Computed values

Calculations on a manganese substitutional on gallium neighboring the nitrogen vacancy in gallium nitride (GaN) (charge +1, spin 2, about Cs symmetry, nucleus: Ga with 4 N at 1.93 to 1.95 Å, 3.23 Å from the atom with the most spin, mean of 2 alike) with r²SCAN on HSE06 geometries (remark: the isotropic part lacks core polarization; in a test radical the isotropic part was over 25% off the all-electron value) yield an A_iso(⁶⁹Ga) of 18.5 MHz and a ⁶⁹Ga anisotropic hyperfine parameter b (A∥ = a + 2b) of 1.38 MHz.